Simulation summary

one additional S atom incorporated in an amorphous TaN matrix, averaged over cells, most stable site half occupied in equilibrium with ideal triplet S2 gas
functional: RPBE on rescaled r²SCAN geometries
remark: not checked against measurements; the glass itself settled at a site, which makes this unsure; a most stable site has a host atom moved to another place, and a lower one may have been missed; a cell of the glass isn't fully settled; a learned potential made the glass
log10 of the gas pressure in bar (25 °C): -34.2
log10 of the gas pressure in bar (100 °C): -25.3
log10 of the gas pressure in bar (400 °C): -9.7

one additional He atom incorporated in an amorphous Ti42Si8N50 matrix, mean over cells, most stable site half filled in equilibrium with ideal He gas
functional: RPBE on rescaled r²SCAN geometries
remark: not checked against measurements; a cell of the glass isn't fully settled; a most stable site has a host atom moved to another place, and a lower one may have been missed; a learned potential made the glass
log10 of the gas pressure in bar (25 °C): 15.6
log10 of the gas pressure in bar (100 °C): 13.6
log10 of the gas pressure in bar (400 °C): 9.9